DFT results

crystal & symmetry & system & functional & result & measured \\
\hline
tetragonal Pb2ZrO4 & P42/mbc & - & a calculation of effective masses (r²SCAN on HSE06's structure, without spin-orbit coupling) & conduction-band density of states effective mass 0.58 m_e; m*_DOS,h 3.19 m_e; mean hole effective mass m_h* 1.44 m_e; minimum energy separation to the next conduction band for states near the CBM 0.56 eV; electron effective mass in the lightest direction 0.32 m_e; effective electron mass m_n* in the direction of largest mass 0.81 m_e & - \\
Al8O7Cl8 & Pmm2 & - & r²SCAN+rVV10 & atomic volume 15.2 Å³ per atom & - \\
tetragonal LiAgBeSiS4 & I-4 & - & HSE06 hybrid DFT & computed smallest direct band-gap energy E_g,dir 4.11 eV & - \\
Li2BiTaO6 & R-3 & - & HSE06 hybrid DFT & computed smallest direct band-gap energy E_g,dir 3.51 eV; computed E_g^SOC 3.40 eV & - \\
lithiotantite (LiTa3O8) & - & - & r2SCAN meta-GGA & elastic shear modulus 71 GPa; Young's modulus 178 GPa & - \\
monoclinic TlGa3(BO3)4 & P2/c & - & r²SCAN+rVV10 & energy separation to the next conduction band at the CBM 1.56 eV; minimum VB1–VB2 splitting over states near the VBM 0.17 eV; smallest principal effective mass of holes 1.28 m_e; hole effective mass in the heaviest direction 4.35 m_e; absolute VBM offset between spin channels 0.00 eV; energy separation to the next band at the valence band maximum 0.29 eV & - \\
Mg3ZnTe4 & Pmn21 & Sb on Te's site & the study of a defect (r²SCAN, against HSE06's band edges) & defect formation energy for a midgap Fermi level, minimized over the allowed atomic chemical potentials 0.86 eV & - \\
tetragonal CoNb2O3 & P4/mmm & (210) slab & DFT (PBEsol) & specific surface energy 1.56 J/m^2 & - \\
monoclinic Cs2Cu4ScReTe4Se4 & C2 & - & HSE06 hybrid DFT & computed smallest direct band-gap energy E_g,dir 0.81 eV; computed E_g^SOC 0.75 eV & - \\
orthorhombic TiV2BC2 & Cmcm & - & r2SCAN meta-GGA & magnetic moment 0.00 μB/atom & - \\
wurtz-stannite Cu2CdSiS4 & - & - & HSE06 hybrid DFT & computed electronic band gap 2.39 eV & band gap 2.45 eV (orthorhombic) \\
monoclinic Na15SrO(CN2)7(OH) & Cm & - & r²SCAN+rVV10 & B_0 48 GPa & - \\
LaPd3S4 & Pm-3n & - & DFT-LDA & B_0 125 GPa & - \\
trigonal CaCr6Te13O36 & P3 & - & r2SCAN meta-GGA & atomic volume 20.7 Å³ per atom & - \\
monoclinic lithium dichromate & C2/c & - & r²SCAN+rVV10 & theoretical density 2.76 g cm⁻³; energy relative to the most stable decomposition products -1 meV/atom; E_coh per atom 4.79 eV/atom & - \\
hexagonal BaPt2Sn & P63/mmc & - & r2SCAN meta-GGA & B_0 71 GPa & - \\
namansilite (NaMnSi2O6) & - & - & r2SCAN meta-GGA & theoretical density 3.60 g cm⁻³; energy relative to the most stable decomposition products -14 meV/atom; E_coh per atom 5.74 eV/atom & density 3.51 g/cm³ (clinopyroxene) \\
Bi2Mg8O11 & P21 & - & r²SCAN+U & magnetic moment 0.00 μB/atom & - \\
orthorhombic MgZnAlO2(BO3) & Pbam & - & r2SCAN meta-GGA & orientationally averaged coefficient of linear thermal expansion α_L at room temperature from fully quasiharmonic r²SCAN calculations 8.3 ppm/K; absolute ratio of negative- to positive-Grüneisen mode contributions to thermal expansion at room temperature, calculated with r²SCAN 0.00 % & - \\
Zr29Si8C8N30 & P-3m1 & - & r2SCAN meta-GGA & ΔH_f -1.57 eV/atom & - \\
tetragonal TiVCoHg & P4/nmm & - & r2SCAN meta-GGA & largest site-resolved magnetic moment 1.37 μ_B; μ_0M 0.30 T; Fermi-level spin polarization magnitude 30 %; min(E_non-FM) − E_FM 4 meV per magnetic atom & - \\
rhombohedral RePt3 & R-3m & - & r2SCAN meta-GGA & ΔH_f -0.07 eV/atom & - \\
Mn2Co2Al7 & C2/m & - & r2SCAN meta-GGA & lowest antisite pair formation energy 0.05 eV & - \\
defect chalcopyrite mercury indium selenide & - & - & r²SCAN+rVV10 & elastic shear modulus 16 GPa; Young's modulus 41 GPa & - \\
RbInHfO4 & Pm & - & r2SCAN meta-GGA & ΔH_f -2.60 eV/atom & - \\
tetragonal Ti5Te4 & I4/m & - & r2SCAN meta-GGA & theoretical density 5.97 g cm⁻³; energy relative to the most stable decomposition products -83 meV/atom; E_coh per atom 4.40 eV/atom; total density of states (TDOS) at E_F 0.52 per eV per atom & - \\
rhombohedral gallium oxide & R-3m & - & r²SCAN+rVV10 & theoretical density 5.89 g cm⁻³; energy relative to the most stable decomposition products 188 meV/atom; E_coh per atom 4.88 eV/atom & Ga2O3 (α (corundum), R-3c): density 6.4762 g/cm³ (297 K, X-ray density); Ga2O3 (β, monoclinic, C2/m): cohesive energy 4.9031 eV per atom (0 K) \\
cubic ScZrFe4 & F-43m & (100) slab & r2SCAN meta-GGA & work function Φ 3.52 eV & - \\
hexagonal Sc3Ni7B2 & P63/mmc & - & r2SCAN meta-GGA & magnetic moment 0.00 μB/atom & - \\
monoclinic Al4SbSiTe3 & C2/m & - & r²SCAN+D4 & ΔH_f -0.31 eV/atom & - \\
Mo26Sb & Im-3m & dilute Sb solute & DFT-LDA & dopant solution energy 0.61 eV; dopant ΔH_sol at saturation 0.70 eV; solute misfit volume ΔV 3.5 Å3; solute-vacancy binding energy 0.67 eV & - \\
Zr2Be4H3 & P6/mmm & - & r2SCAN meta-GGA & B_0 138 GPa & - \\